Simulation summary

Within DFT-r2SCAN, a self-trapped hole (STH) in monoclinic Ca4SrO5 in #12 is found to have an EST of 0.26 eV, a level position above the VBM of 1.01 eV and a lattice distortion energy of 0.75 eV.
A self-trapped hole (STH) in triclinic WLi4O5 in #2 was studied in DFT-r2SCAN, where its EST equals 0.96 eV, its level position above the VBM equals 2.56 eV, its lattice distortion energy equals 1.60 eV and its hopping barrier equals 0.50 eV.
Within DFT-r2SCAN, a small electron polaron in cubic ZrPtBa2O6 in #225 is found to have an EST of 0.40 eV, a level depth from the CBM (E_CBM − E) of 1.38 eV and a lattice distortion energy of 0.98 eV.
Within DFT-r2SCAN, a small electron polaron in monoclinic Zn7MgO8 in #8 (remark: no self-trapped carrier was found) is found to have an EST of 0.00 eV.
A self-trapped hole in Nd(SO4)(OH) in P21/c was studied in DFT-r2SCAN, where its EST equals 1.08 eV, its level position above the VBM equals 3.02 eV and its lattice distortion energy equals 1.94 eV.
A self-trapped electron in Sr4Zr3TiO12 in P-1 was studied in DFT-r2SCAN, where its EST equals 0.28 eV, its level depth from the CBM (E_CBM − E) equals 1.00 eV and its lattice distortion energy equals 0.72 eV.
A self-trapped hole in YIrF6 in R-3 was studied in DFT-r2SCAN, where its EST equals 1.12 eV, its level position above the VBM equals 2.33 eV and its lattice distortion energy equals 1.21 eV.
Within r2SCAN+rVV10, a self-trapped electron in Ag2Ga2TeSe3 in C2 (remark: no self-trapped carrier was found) is found to have an EST of 0.00 eV.
A small electron polaron in tetragonal BeHgSe2 in #122 was studied in DFT-r2SCAN (remark: no self-trapped carrier was found), where its EST equals 0.00 eV.
A self-trapped hole (STH) in c-boron nitride was studied in DFT-r2SCAN (remark: no self-trapped carrier was found), where its EST equals 0.00 eV.
A self-trapped hole (STH) in monoclinic Zn2MoO7Te in #4 was studied in DFT-r2SCAN, where its EST equals 0.62 eV, its level position above the VBM equals 1.59 eV, its lattice distortion energy equals 0.97 eV and its hopping barrier equals 0.24 eV.
A small electron polaron in monoclinic BaSiP2O8 in #12 was studied in DFT-r2SCAN, where its EST equals 0.07 eV, its level depth from the CBM (E_CBM − E) equals 0.87 eV and its lattice distortion energy equals 0.80 eV.
Within DFT-r2SCAN, a small electron polaron in tetragonal Li2GeF6 (lithium hexafluorogermanate) in #136 is found to have an EST of 1.80 eV, a level depth from the CBM (E_CBM − E) of 4.26 eV, a lattice distortion energy of 2.46 eV and a hopping barrier of 1.05 eV.
A self-trapped electron in BaYCuTe2Se in Cmcm was studied in r2SCAN+rVV10 (remark: no self-trapped carrier was found), where its EST equals 0.00 eV.
Within DFT-r2SCAN, a self-trapped hole (STH) in monoclinic KNd(SO4)2·H2O in #14 is found to have an EST of 1.20 eV, a level position above the VBM of 3.02 eV and a lattice distortion energy of 1.82 eV.
Within r2SCAN+rVV10, a small electron polaron in monoclinic Sn2Ba3P4 in #14 (remark: no self-trapped carrier was found) is found to have an EST of 0.00 eV.